Simulation summary

Task: estimate the LAK on r²SCAN geometries result for an O atom (bonded to 2 In, 1 Ga and 1 Zn; 3.52 Å from the defect) at interstitial H (charge +1; as a hydroxyl; nearest metals Ga at 2.4 Å, Zn at 2.4 Å, In at 3.1 Å, Ga at 3.3 Å and Ga at 3.3 Å) in a-InGaZnO<sub>4</sub> (low density, 5.24 g/cc) (remark: such values missed their lab check; a learned potential made the glass).
Answer: ¹⁷O C_Q 2.55 MHz